compound  system  method  summed spin population Σρ(Hf) [electrons]  summed spin population Σρ(O) [electrons]  summed spin population Σρ(Ti) [electrons]
baddeleyite-type HfO2  substitutional titanium impurity at the hafnium site complexed with an oxygen-site vacancy, charge +1, spin 1/2, on the O site with 3 Hf at a mean 2.08 Å, about C1 symmetry  r²SCAN on HSE06 geometries  0.06  0.12  0.82